First-principles data

## Ru(0001), with a quarter layer of O in hcp hollows (2×2), surface Ru atom (bonded to O and 9 Ru, and to I of the adsorbate; 1.1 Å below the adsorbate-free surface's top heavy atom; one of 3 alike) beside reacted HI (split into I (on Ru) and H (on Ru)), coverage 0.99 per nm²
r2SCAN on r2SCAN+rVV10 geometries results
remark: other products may be lower
Bader charge of Ru (ground state): 0.25 e
Bader charge of Ru (with the core hole, counting its charge): -0.06 e

## clean RuAl(110), surface Ru atom (bonded to 6 Al and 4 Ru, and to Cl of the adsorbate; 0.1 Å above the adsorbate-free surface's top heavy atom; one of 2 alike) beside intact adsorbed SiCl4, θ = 1.00 nm⁻²
r2SCAN on r2SCAN+rVV10 geometries results
remark: at best metastable, as a reacted form is lower
Bader charge of Ru (ground state): -1.66 e
Bader charge of Ru (with the core hole, counting its charge): -1.49 e